Simulation summary

[r2SCAN on HSE06 geometries] 2H-aluminium nitride, pair made of Li substituting for Al and B substituting for Al, charge -1, spin 1/2, about C1 symmetry, nucleus: Al with 4 N at 1.88 to 1.93 Å, 4.31 Å from the atom with the most spin (remark: the isotropic part lacks core polarization): ²⁷Al isotropic hyperfine coupling constant = 9.65 MHz, axial part b of the aluminum-27 hyperfine interaction (A∥ = A_iso + 2b) = 2.92 MHz